Within r2SCAN, lead incorporated on the copper sublattice in stannite Cu2ZnSiTe4 (substitution level 1/8) is found to have a lattice constant a of 6.079 angstrom, a c lattice constant of 12.11 angstrom, an average distance from the dopant site to its 4 nearest neighbors of 3.025 angstrom and a per-atom volume change ΔV/V0 of 5.199 %. La substituting for Er in Cs2NaErCl6 in Fm-3m (1 in 4) was studied in PBEsol, where its degree of spin polarisation around EF equals -99.08 %, its net spin magnetization integrated over the cell equals 9 μB and its maximum atom-resolved spin moment equals 2.842 μB. SrCaLaFe3O9 in P3m1 was studied in SCAN, where its net magnetic moment μ equals 0.79 μ_B/atom. Zinc incorporated on the aluminum sublattice (8-fold site) in BaGa4Al3 in P4/mmm (Zn doping level: 8.33%) was studied in PBEsol, where its density of states within about 0.4 eV of the Fermi energy equals 0.286 states/eV per atom. Tin incorporated on the phosphorus sublattice in silver zinc phosphate (AgZnPO4) in I-4 (substitution level 1/5) was studied in r2SCANh, where its calculated largest energy gap near the Fermi level equals 2.322 eV, its calculated gap between the highest occupied and lowest unoccupied levels equals 0.286 eV, its net spin magnetization integrated over the cell equals 1 μB and its maximum atom-resolved spin moment equals 0.130 μB. Within r2SCAN+D3(BJ), La8AuZn2 (010) in C2/m (t_film = 7.8 Å) is found to have a density of states within about 0.2 eV of the Fermi energy of 1.237 states/eV per atom. Ge3Se2O4 in P1 was studied in r2SCAN (remark: doubtful), where its reciprocal of the direction-averaged inverse hole effective mass equals 1.839 m_0. Within HSEsol, W4CoCuAl10 in Pmmm is found to have a density of states within about 0.4 eV of the Fermi energy of 0.118 states/eV per atom, a degree of spin polarisation around EF of -19.33 % and a maximum atom-resolved spin moment of 2.012 μB. Within MACE-MPA-0 (machine-learned potential), neutral palladium on the selenium site in YPd3Se4 in Pm-3n (32 atoms per supercell, pure elements as reference) is found to have a formation energy E_f of 2.04 eV. Palladium incorporated on the silicon sublattice in diiron silicide (Fe2Si) in P-3m1 (substitution level 1/12) was studied in LDA (remark: doubtful: it includes the strain energy of another functional's geometry), where its ΔE_sub equals 2.55 eV. Within r2SCAN, a neutral scandium vacancy (next to 12 Co, 3 Sc and 1 Zr) in Sc3ZrCo8 in R3m (36-atom simulation cell) is found to have a degree of spin polarisation around EF of -46.86 %, a net spin magnetization integrated over the cell of 25.02 μB and a maximum atom-resolved spin moment of 1.592 μB. Within MACE-MPA-0 (machine-learned potential), TaNb2 in I4/mmm is found to have a wavenumber of the lowest-lying optical phonon at the Brillouin zone centre (negative if imaginary) of 138.8 cm^-1. Neutral arsenic on the aluminum site (site 2 of 2) in AlBAs2 in R3m (72 atoms per supercell, pure elements as reference) was studied in HSE06 (remark: doubtful: it includes the strain energy of another functional's geometry), where its formation energy E_f equals 2.31 eV. Nb8Co (100) in I4/mmm (t_film = 9.6 Å) was studied in HSE06 (remark: doubtful), where its vacuum work function equals 3.71 eV. Within r2SCAN+SOC, tin incorporated on the antimony sublattice in GaAl2P2Sb in Imm2 (substitution level 1/5) is found to have a calculated largest energy gap near the Fermi level of 0.705 eV and a calculated gap between the highest occupied and lowest unoccupied levels of 0.000 eV. PbSO in P213 was studied in HSE06, where its calculated band gap equals 0.00 eV.